Compound & Space group & Case & Theory & Remark & Result \\
\hline
tetragonal Cu$_9$ZnGa$_2$ & P4/mmm & neutral H interstitial defect, simulation box of 48 atoms & SG4 & - & density of states within about 0.4 eV of the Fermi level 0.280 states/eV per atom \\
tetragonal HfAu$_2$ & I4/mmm & neutral Au monovacancy, simulation box of 27 atoms & PBEsol & - & density of states within about 0.4 eV of the Fermi level 0.466 states/eV per atom \\
tetragonal FePt$_3$Ni$_{12}$ & I4/mmm & neutral Ni monovacancy (next to 2 Fe, 8 Ni and 2 Pt), simulation box of 32 atoms & PBEsol & - & density of states within about 0.4 eV of the Fermi level 1.358 states/eV per atom; spin polarisation near the Fermi level -46.73 %; net spin moment of the cell 22.49 μB; largest spin moment on one atom 2.978 μB \\
YNi4Al & Cmmm & neutral Al-on-Y antisite, 36-atom cell & r2SCAN+rVV10 & - & density of states within about 0.4 eV of the Fermi level 0.650 states/eV per atom \\
tetragonal Nb$_2$Fe & I4/mcm & Co substituting for Fe, substituted fraction x = 1/8 & LDA & - & density of states within about 0.4 eV of the Fermi level 1.159 states/eV per atom \\
NbN & P-62m & Ti substituting for Nb (3-fold site), 1 in 18 & HSE12s+SOC & - & density of states within about 0.4 eV of the Fermi level 0.081 states/eV per atom \\
trigonal TiNi$_3$Zn$_2$ & P$\bar{3}$m1 & Mg substituting for Zn (site 1 of 3), substituted fraction x = 1/12 & PBEsol & - & density of states within about 0.4 eV of the Fermi level 0.690 states/eV per atom \\
tetragonal Sc$_2$V$_2$Ge$_2$N & I4/mmm & Ga substituting for Ge, substituted fraction x = 1/10 & r2SCAN+D3(BJ)-ATM & doubtful: the cells may differ in a second way, such as a distortion that only some of them made, so their differences needn't come from the stated change & density of states within about 0.4 eV of the Fermi level 0.730 states/eV per atom \\
trigonal La$_6$RhSb$_2$ & P31m & neutral Rh self-interstitial, simulation box of 27 atoms & HISS & - & density of states within about 0.4 eV of the Fermi level 0.817 states/eV per atom \\
MgAg2Zn & Fm-3m & Ga substituting for Mg, 1 in 8 & PBEsol+SOC & - & density of states within about 0.4 eV of the Fermi level 0.261 states/eV per atom \\
rhombohedral Sc$_2$Pd$_4$ZnIn & R$\bar{3}$m & Hf substituting for Sc, substituted fraction x = 1/8 & r2SCAN & - & density of states within about 0.4 eV of the Fermi level 0.503 states/eV per atom \\
orthorhombic CaAuAl & Pnma & neutral Al on the Ca site, simulation box of 24 atoms & PBEsol & - & density of states within about 0.4 eV of the Fermi level 0.443 states/eV per atom \\